Computed values

hybrid DFT (HSE06) predicts that Ba18BiV11O48 (space group Cm) has a calculated band-gap energy of 4.11 eV.
hybrid DFT (HSE06) predicts that trigonal LaY₂Ag₃F₁₂ (space group P3) has a calculated band-gap energy of 4.79 eV.
r2SCAN+rVV10 gives monoclinic K₂Hf₄Ta₂N₉ (space group C2/m) a heat of formation of -1.54 eV atom⁻¹.
DFT (r2SCAN) gives monoclinic Ti₂CoSi₂ (space group C2/m) a mean atomic volume of 13.8 A^3/atom.
DFT (r2SCAN) gives the (10-10) facet of hexagonal NaCaPt₆Au₂B₂ (space group P6/mmm) a surface energy of 1.40 J/m2.
the study of a defect in HSE06 (with r2SCAN+rVV10's lattice and size correction) predicts that In_Be in orthorhombic Zn₂Be₃O₅ (space group Cmc2₁) has a HSE06 depth of the In donor level below the CBM of 0.65 eV, an E_A − E_VBM of the defect (HSE06) of 4.73 eV and an ionisation energy of the defect's deepest level with respect to the nearer band edge (HSE06) of 0.65 eV.
DFT (r2SCAN) gives orthorhombic Mn₂GaO₆ (space group Pnnm) a bulk modulus K of 214 GPa.
r2SCAN+rVV10 gives monoclinic AsSeCl (space group P2₁/c) a heat of formation of -0.45 eV atom⁻¹.
DFT (r2SCAN) predicts that triclinic GdCuGe₂₄Si₃₂P₅H (space group P1) has a heat of formation of -0.02 eV atom⁻¹.
HSE06 with spin-orbit coupling gives tetragonal Li₃Al₃Sb₄ (space group P-42m) a calculated band-gap energy of 1.05 eV.
DFT (r2SCAN) predicts that interstitial H in MgCrZr2N4 (space group I-4m2) has an interstitial hydrogen binding energy of -1.65 eV, a volume change on inserting one H atom of 5.2 Å³ and a change in total magnetization of the cell upon insertion of one H atom of 0.20 μ_B.
hybrid DFT (HSE06) gives trigonal HfTi₂O₆ (space group P321) a calculated minimum direct energy gap of 4.48 eV.
r2SCAN (on a learned potential's structures, which DFT didn't relax again where its forces were small, with any size correction from that potential's own relaxations) predicts that tetragonal Ba₂Ac₂FeCrTi₂O₁₂ (space group I-42d) (ion: H, by: interstitial, directions: 3) has a migration energy E_m for 3D diffusion of H_i of 0.31 eV.
r2SCAN+rVV10 gives the (102) facet of tetragonal Cu₃PSe₄ (space group I-42m) a surface energy of 0.49 J/m2.
DFT (r2SCAN) predicts that monoclinic Ta₆Ru₆SiTe₂₃ (space group Cm) has a crystallographic density D_x of 7.75 g cm⁻³, a decomposition energy (negative if stable) of 30 meV atom⁻¹, an E_coh of 4.35 eV atom⁻¹ and a DOS at the Fermi level of 0.25 per eV per atom.
DFT (r2SCAN) gives orthorhombic CuZn₂Ta₂N₅ (space group Cmc2₁) a mean atomic volume of 12.5 A^3/atom.
DFT (r2SCAN) predicts that rhombohedral Mg₃Hf₅O₁₃ (space group R-3) has a net spin moment of 0.00 μB/atom.
hybrid DFT (HSE06) gives hexagonal Na₃As (space group P6₃/m) a net spin moment of 0.00 μB/atom.
DFT (r2SCAN) gives orthorhombic Ti₂Si₃S (space group Cmcm) a mean atomic volume of 14.6 A^3/atom.
r2SCAN+rVV10 predicts that triclinic SnMoO₄F₂ (space group P-1) has a crystallographic density D_x of 4.74 g cm⁻³, a decomposition energy (negative if stable) of 49 meV atom⁻¹ and an E_coh of 5.01 eV atom⁻¹.
DFT (r2SCAN) gives hexagonal ScTaGe (space group P-62m) a mean energy for a set of vacant lattice sites of 2.26 eV.
DFT (r2SCAN) gives Zr20Sb12N3I (space group P-31m) a mean atomic volume of 20.8 A^3/atom.
DFT (r2SCAN) gives Hf2Zr2Si7P (space group C2/m) a calculated band-gap energy of 0.00 eV.
DFT (r2SCAN) predicts that the (11-20) facet of B35 CoSn has a surface energy of 1.30 J/m2.